Calculated properties

[DFT-r2SCAN] Na3Cu3As2 (R-3m): distance to the next valence band = 0.00 eV